Computed values

Calculations on 1,3-cyclohexadiene adsorbed on bare Cu(111) (molecular adsorption, coverage 1.14 nm⁻²) with r2SCAN+rVV10 yield a shortest C-Cu bond length between adsorbate and surface of 2.13 Å and a largest change in carbon-carbon bond length on adsorption of 0.065 Å.